First-principles data

1. Sn2Pb6Se5Te3 (Pm): PET-OMat-S (machine-learned potential) volume 32 Å³ per atom